DFT results

Compound, Symmetry, Case, Theory, ¹³C isotropic hyperfine parameter a_iso [MHz], Dipolar ¹³C hyperfine coupling constant T (A∥ = a_iso + 2T) [MHz], Voronoi spin population of the atom [electrons]
4H-carborundum, No. 186, "vanadium atom occupying a Si lattice site paired with a F atom occupying a C lattice site, 4H polytype, charge +2, spin 1, on the hexagonal site of C and the quasi-cubic site of Si, about C1 symmetry, nucleus: C with 3 Si at 1.85 to 1.86 Å and 1 V at 1.99 Å, 1.99 Å from the atom with the most spin", DD-PBE0 on HSE06 geometries, -13.7, 0.23, -0.013